DFT results

- dehydrated amorphous SiO2 with strained, exposed Si sites and 1.4 free OH/nm², C atom (bonded to 2 H and 2 C; C-C 1.52 to 1.54 Å) of intact adsorbed BuPO3H2, surface concentration Γ = 0.69 nm⁻²: r²SCAN ΔSCF on r²SCAN+rVV10 geometries (remark: not checked against measurements; one small patch, and a learned potential made the glass; the surface is metastable, as it has a lower form; at best metastable, as a reacted form is lower) core-level C 1s binding-energy shift (relative to C bonded to 2 H and 2 C in gaseous BuPO3H2, 1.52 and 1.53 Å from its heavy neighbours) 0.57 eV, initial-state part of the C 1s shift (relative to C bonded to 2 H and 2 C in gaseous BuPO3H2, 1.52 and 1.53 Å from its heavy neighbours) 1.18 eV, final-state (screening) part of the C 1s shift (relative to C bonded to 2 H and 2 C in gaseous BuPO3H2, 1.52 and 1.53 Å from its heavy neighbours) -0.61 eV